Simulation summary

Compound; Symmetry; Functional; Perceptual lightness L*; Color coordinate a*; CIELAB yellow-blue coordinate b*; CIELAB chroma C*
BiPt₂O₄ (bismuth platinum oxide); I4₁/a; r2SCAN meta-GGA; 51; 2; -4; 4
Cu₂BS₃; Cc; r2SCAN meta-GGA; 40; -6; -9; 11
BaAuZnSn2; I-4m2; r2SCAN meta-GGA; 80; -4; 0.00; 4
Zr3Cu; Imm2; r2SCAN meta-GGA; 80; 2; -1; 3